- a-InGaZnO4 obtained at a quenching rate of 3 K ps⁻¹, O atom (bonded to 1 In and 2 Ga at 1.83 to 2.21 Å), pristine, quenched model 7: HSE06 on r2SCAN geometries (remark: such values missed their lab check; a learned potential made the glass) quadrupole coupling C_Q of ¹⁷O 5.47 MHz
- amorphous 10:1:1 indium-gallium-zinc oxide, O atom (bonded to 4 In; 3.39 Å from the defect) at interstitial H (charge -1; as a hydroxyl; nearest metals In at 2.6 Å, Ga at 2.7 Å, In at 2.7 Å, In at 2.7 Å and In at 2.8 Å): LAK on r2SCAN geometries (remark: such values missed their lab check; a learned potential made the glass; it may ionize in a larger cell; metals trap two of the electrons, and in HSE06 such forms are almost never as stable as charge +1) quadrupole coupling C_Q of ¹⁷O 1.34 MHz
- amorphous 1:3:2 indium-gallium-zinc oxide, O atom (bonded to 3 Ga at 1.86 to 1.93 Å), pristine, quenched model 4: r2SCAN (remark: such values missed their lab check; a learned potential made the glass) quadrupole coupling C_Q of ¹⁷O 5.89 MHz, field-gradient asymmetry η 0.37
- amorphous 1:1:4 indium-gallium-zinc oxide, O atom (bonded to 1 In, 1 Ga and 2 Zn; 3.47 Å from the defect) at interstitial H (charge +1; as a hydroxyl; nearest metals Zn at 2.5 Å, In at 2.6 Å, Ga at 2.7 Å, In at 2.8 Å and Zn at 2.9 Å): HSE06 on r2SCAN geometries (remark: such values missed their lab check; a learned potential made the glass) quadrupole coupling C_Q of ¹⁷O 3.48 MHz